Computed values

We ran LAK on r2SCAN geometries on an O atom (neighbours Ga at 1.81 Å (which has 3 O), Ga at 1.83 Å (4 O), Zn at 2.24 Å (5 O); 3.34 Å from the defect) at an O vacancy holding one H (charge 0; as H on metal; the missing O was bonded to 1 In and 2 Zn; nearest metals Zn at 1.9 Å, In at 2.4 Å, Zn at 2.9 Å, Ga at 3.1 Å and Ga at 3.4 Å) in low-density amorphous InGaZnO₄ (5.24 g/cm³) (remark: not checked against measurements; a learned potential made the glass; the structure isn't a minimum in HSE06; this form is never the stable one in HSE06) and found that its isotropic ¹⁷O hyperfine coupling is -36.7 MHz, its principal ¹⁷O hyperfine value (smallest in size) is -19.3 MHz, its principal ¹⁷O hyperfine value (middle in size) is -20.0 MHz and its principal ¹⁷O hyperfine value (largest in size) is -70.8 MHz.